alpha′-Ag3In [Pm-3m], -0.5% biaxial strain in the (001) plane | PBEsol (remark: doubtful) | electronic DOS in a window of about ±0.2 eV centered on the Fermi energy: 0.295 states/eV per atom